First-principles data

With DFT (r2SCAN), we obtain for Pb4Sn2Se5Te (space group P3m1) a computed largest eigenvalue gap in the neighborhood of the Fermi level of 0.493 eV and a computed energy separation between the highest filled and lowest empty states of 0.493 eV.
With DD-r2SCANH, we obtain for barium orthosilicate (space group P2₁/m) a computed largest eigenvalue gap in the neighborhood of the Fermi level of 7.756 eV and a computed energy separation between the highest filled and lowest empty states of 7.756 eV.
Calculations on substitutional carbon on the nitrogen site (site 5 of 8) in In₃N₈Sc₄Y (space group Pm) (substituted fraction x = 1/16) with DFT-PBEsol yield a computed largest eigenvalue gap in the neighborhood of the Fermi level of 0.879 eV and a computed energy separation between the highest filled and lowest empty states of 0.000 eV.
Calculations on substitutional tin on the scandium site in LaScSe₄Tl₂ (space group P2/m) (substituted fraction x = 1/4) with optB86b-vdW yield a computed largest eigenvalue gap in the neighborhood of the Fermi level of 0.966 eV and a computed energy separation between the highest filled and lowest empty states of 0.000 eV.